According to DD-PBE0, Cl on O's site in amorphous In-Ga oxide (In:Ga = 2:1) (mean over sites) (remark: a learned potential made the glass; not checked against measurements; only 4 of 8 sites gave a value; the sites that gave a value needn't be typical) has a reaction energy E_r for occupying the vacant O site from ½Cl2 (charge state going from 0 to +1, electron chemical potential at the CBM, negative if downhill) of -1.52 eV and a reaction energy E_r for occupying the vacant O site from ½Cl2 (charge state going from +2 to +1, electron chemical potential at the CBM, negative if downhill) of -1.38 eV.
At the r2SCAN ΔSCF on r2SCAN+rVV10 geometries level, a Hf atom (in C9H24HfN3; bonded to 3 N, and to 3 O of the surface) of the adsorbed product of the step Hf(NEtMe)4 → Hf(NEtMe)3* + NEtMe* on pristine (0001) facet of α-phase Al2O3 (θ = 0.73 nm⁻²) (remark: not checked against measurements; the product may have lower forms; less sure, as electrons probably drifted into a level that the hole pulls down; less sure for a transition metal in a compound) shows a Hf 4f7/2 XPS chemical shift vs. Hf bonded to 4 N in TEMAHf vapor of 1.52 eV and a final-state (screening) part of the Hf 4f7/2 shift (relative to Hf bonded to 4 N in gaseous Hf(NEtMe)4) of -0.70 eV.
According to DFT-PBEsol, the symmetric Σ17 (223) [1-10] tilt boundary in body-centered cubic tungsten (remark: the same calculation in r2SCAN missed its lab check) has a grain-boundary energy, γ_GB of 2.343 J/m^2.
According to r2SCAN molecular dynamics, one impact of a neutral 6.8 eV Xe atom on bare Pt(111) slab (30° off normal, 0 K slab, initial line of flight 1.53 and 1.72 Å from two Pt atoms of the top layer, depth z positive into the slab from the outermost host atom) (remark: one trajectory, not a mean) has a projectile nearest-neighbour distance after 1.3 fs of 4.45 Å, a projectile nearest-neighbour distance after 24 fs of 3.80 Å, a projectile nearest-neighbour distance after 44.4 fs of 3.21 Å, a projectile nearest-neighbour distance after 65.1 fs of 2.66 Å, a projectile nearest-neighbour distance after 87.5 fs of 2.23 Å and a projectile nearest-neighbour distance after 92.8 fs of 2.20 Å.
According to r2SCAN + transition-state theory with r2SCAN vibrations, an Al self-interstitial (Al(i)) in OsAl (space group Pm-3m) (remark: this method missed its lab check on diffusion in compounds; a lower path may exist; uses lower magnetic states in which it wasn't relaxed) has a lg D of the migrating defect, D in cm² s⁻¹, 300 °C of -6.0.
At the r2SCAN+rVV10 level, the etch step HBr(g) → Br (on 1 Si) + H (on 1 N) (HBr splitting its H-Br bond, starting over Si and N) on β-Si3N4(10-10) surface without terminating groups (A_cell = 1.32 nm²) (remark: the product has a lower form) shows a change in outward dipole moment per cell from the initial surface to the adsorbed products of 0.06 e Å.
According to r2SCAN+rVV10, the band of the C-C stretch of CH bonded to two C and Hf (mixed with the bend of CH bonded to two C and Hf; the highest in wavenumber of 3 such; 2 modes per cell) at the reacting site after the step O-H* + Hf(MeCp)2Me(OMe) → O-Hf(MeCp)2(OMe)* + CH4 on α-cristobalite SiO2(101) with 4.9 single silanols per nm² (1.6 nm² cell) (remark: such values missed their lab check in r2SCAN+rVV10; the product may have lower forms) has an intensity-weighted harmonic frequency ΣI_iω_i/ΣI_i of 1526 cm^-1 and a harmonic frequency of the deuterated isotopologue (D replacing H) of 1485 cm^-1.
At the DFT (LDA) level, ZrO2 (polar orthorhombic Pca2₁) doped with Ca on 3.12% of the cation sublattice and charge-balanced by vacancies on 1.56% of O sites (σ = 0, Zr31CaO63 SQS (one configuration), monodomain, direction 1 = longest axis, direction 3 = +P defined from the fluorite structure) (remark: not checked against measurements) shows a second-order elastic constant C44 of 82 GPa, a second-order elastic constant C55 of 84 GPa and a second-order elastic constant C66 of 117 GPa.
At the HSE06 ΔSCF level, an O atom (bonded to 2 Al at 1.76 to 1.82 Å and 1 Ga at 1.96 Å; 0.9 Å into the amorphous Al2O3 from the interface) in a stack of amorphous Al2O3 on amorphous InGaZnO4 (remark: atoms' shifts narrowly missed their lab check; one small model of the interface; the band offset between the layers probably has the wrong sign) shows an O 1s core-level shift with respect to the mean binding energy in the a-InGaZnO4 interior of -0.07 eV.
According to rev-vdW-DF2, the reaction Hhfac* → hfac* + H* on Cu(111) (Hhfac: hexafluoroacetylacetone (enol), hfac: hexafluoroacetylacetonate) has a transition-state O–H bond length for the bond being broken of 1.37 Å, an imaginary frequency of the transition state (magnitude, rigid slab) of 1124 cm^-1, a q_ads(TS), net Bader charge of -0.65 e and a zero-point energy correction to the forward activation energy of -0.23 eV.
At the DFT-r2SCAN level, the Al adatom on the Al/Ru-terminated (110) surface of Os2Al3-type Ru2Al3 (ideal truncation of the bulk crystal) (remark: not checked against measurements; this ideal face wouldn't be stable in equilibrium; uses lower magnetic states in which it wasn't relaxed) shows a Vineyard pre-exponential factor of the jump rate along [-110] of 7.1 THz and an absolute value of the imaginary vibrational frequency at the transition state, along [-110] of 1.9 THz.
According to transition-state theory on HSE06-D3(BJ)//r2SCAN+rVV10, the reaction PCl3(g) → PCl2* + Cl* (dissociative adsorption; the two halves go to opposite ends of two neighbouring dimers) at whichever two nearby dimer atoms give the lowest path (bare Si and bare Si) on clean Si(001)-2×1 (2.36 nm² cell) (remark: r2SCAN+rVV10 missed its lab check on barriers) has a log10 k_ads→TS (k in s⁻¹) at 1000 °C of 10.5.
At the DFT-HSE06 level, a Cl substitutional on C (Cl(C)) in 4H-SiC (space group P63mc) (4H polytype, charge +2, spin 1/2, on the hexagonal site of C, about Cs symmetry, nucleus: Si with 3 C at 1.83 Å, 1 Cl at 2.50 Å and 3 Si at 2.62 to 2.63 Å, with the most spin) (remark: the isotropic part lacks core polarization) shows an eigenvalue of A(²⁹Si) closest to zero of -76.6 MHz, a ²⁹Si A-tensor principal component of second-largest magnitude of -76.7 MHz and a ²⁹Si HF tensor principal value A_ii (largest in magnitude) of -215 MHz.
According to PBEsol on r2SCAN+rVV10 geometries, a shorted capacitor of wurtzite Al0.67Sc0.33N (0001) between Ti-ended TiN(111) electrodes (8 cation planes thick, ordered alloy with zigzag chains of the rarer cation, rock-salt TiN strained to fit the film, abrupt single-domain model) (remark: not checked against measurements; the electrode is strained by up to 5.6%) has an out-of-plane internal field E_int in the film (positive if parallel to the polarization) of 5.4 MV/cm.
At the RPBE level, palladium at the coincidence-lattice interface of copper (111) with the nitrogen-terminated (0001) face of WC-type TaN (Γ = 1/0.66 atoms/nm², 4:3 interface supercell, twisted by 30°, TaN lattice strained -0.6% and -0.6%) (remark: the same calculation in r2SCAN missed its lab check; an idealized interface, with no sites tried inside the TaN; the fracture surfaces are metastable) shows a free-surface minus interface segregation energy per solute atom (Rice-Wang, negative = embrittling), with the solute on the TaN fracture surface of 1.25 eV.
At the PBE0-D3(BJ)//ωB97X-D3(BJ) level, the gas-phase dissociation WPhF5 → WF5 + Ph (remark: not checked against measurements) shows a bond dissociation energy (BDE) at 0 K of 2.46 eV.
According to harmonic transition-state theory on rev-vdW-DF2, the reaction of adsorbed H2O with adsorbed O to give 2 adsorbed OH on Rh(211) (remark: this method missed its lab check on barriers; the barrier may be too low, as DFT didn't follow the whole path; a lower minimum lies just before the saddle) has a 200 °C forward rate constant per site at unit coverages, log10(k/s⁻¹) of 11.5, a 300 °C forward rate constant per site at unit coverages, log10(k/s⁻¹) of 11.4 and a 400 °C forward rate constant per site at unit coverages, log10(k/s⁻¹) of 11.3.
At the B2GP-PLYP-D3(BJ)//ωB97X-D3(BJ) level, the appearance of Cl⁺ from gaseous IrFCl under electron impact (co-products: IrF + 2 e⁻) (remark: not checked against measurements; includes a large, rough spin-orbit shift) shows a reaction threshold energy from thermochemistry at 0 K of 16.94 eV.
According to ωB97X-D3(BJ), gaseous AlH2(CF3)⁺ (doublet, rearranged, cation of: dihydrido(trifluoromethyl)aluminium) has a zero-point energy of 0.717 eV, a lowest vibrational frequency in the harmonic approximation of 33 cm^-1 and a max. harmonic vib. freq. of 2140 cm^-1.
At the rev-vdW-DF2//r2SCAN+rVV10 level, the removal of one surface atom as PCl3(g) on initially clean InP(110) with 8.2 adsorbed HCl molecules per nm² (1.47 nm² slab cell) (remark: not checked against measurements; a rebuilt layer, which a real surface needn't reach; an upper bound) shows an energy of removal at the most favourable site found, using surface ligands where any are needed of 3.50 eV.
According to PBEsol ΔSCF on r2SCAN+rVV10 geometries, a B atom (bonded to 3 H) of gaseous borane (BH3) (isolated molecule) has a B 1s BE (vs. E_vac, one-point calibration to experiment) of 198.19 eV and a ΔE_B(B 1s) relative to B bound to 3 Cl in BCl3(g) of -1.79 eV.
According to LDA on r2SCAN+rVV10 geometries, a freestanding Hf0.5Zr0.5O2 membrane with (001) faces and 6 cation layers, derived from the polar oIII polymorph (Pca2_1) (polar axis c, Hf and Zr in alternate planes, with 1 × (3 O replaced by 2 N) on each face per 26 Å² cell, faces named by its polarization as cut) (remark: not checked against measurements; the film left that phase as it relaxed, and what it became depends on the search) has a slab excess energy over the bulk crystal and isolated NH3 and H2O at 0 K, divided by the combined area of both faces of 5.081 J/m^2, a relative energy (references: monoclinic P21/c bulk, free NH3 and free H2O, 0 K) of 1441.5 meV per cation and a difference in vacuum energy level, positively poled face minus negatively poled face of 0.21 eV.
According to DFT-r2SCAN, a Zn atom (bonded to 4 O; 2.20 Å from the defect) at an O vacancy holding two H (charge +2; as one H on metal and a hydroxyl; the missing O was bonded to 2 In, 1 Ga and 1 Zn; nearest metals In at 2.1 Å, Zn at 2.2 Å, In at 2.2 Å, Ga at 2.4 Å and Ga at 3.7 Å) in amorphous multicomponent oxide with In, Ga and Zn cations in a mole ratio of 10:1:1 (remark: not checked against measurements; a learned potential made the glass; without the cell's charged background, about 0.2 eV higher per unit of positive charge; with the core hole its sign may differ) has an initial-state contribution to the Zn 1s binding energy shift from the average over Zn atoms in the defect-free film of 0.74 eV and a change in the atom's initial-state Zn 1s binding energy on introducing the defect of 0.71 eV.
According to rev-vdW-DF2, IrF on the (211) surface of iridium has a shortest bond between an Ir atom of the adsorbate and an Ir atom of the surface of 2.57 Å and an intra-adsorbate Ir–F bond length of 1.89 Å.